First-principles data

Calculations on electron carriers in 3R-molybdenum ditelluride (R3m, no. 160) with HSE06 + SOC yield a Seebeck coefficient at 600 K (doping 1e+18 per cm³) of -696 μV/K, a Seebeck coefficient at 600 K (doping 1e+19 per cm³) of -498 μV/K, a Seebeck coefficient at 600 K (doping 1e+20 per cm³) of -305 μV/K and a Seebeck coefficient at 600 K (doping 1e+21 per cm³) of -133 μV/K.